orthorhombic antipolar HfO₂ (space group No. 61, Pbca) containing strontium on 6.25% and tantalum on 12.5% of its cation sites, cell and ions relaxed to zero stress, single Hf₂₆Ta₄Sr₂O₆₄ SQS cell
functional: LDA
remark: not checked against measurements
shortest edge of the pseudocubic cell: 4.967 Å
middle edge of the pseudocubic cell: 5.018 Å
longest edge of the pseudocubic cell: 5.192 Å